Computed values

[RPBE] Si6Sn3GeC2 (P3), neutral Si vacancy (site 2 of 2), 36-atom cell: calculated energy gap between occupied and unoccupied states = 0.000 eV
[DFT (PBE)] Ga5P4As (R3m), (11-20) surface, 5.9 Å film: avg. NN distance rNN = 2.374 Å, film thickness (nucleus to nucleus) = 4.587 Å, minimum interatomic distance = 2.343 Å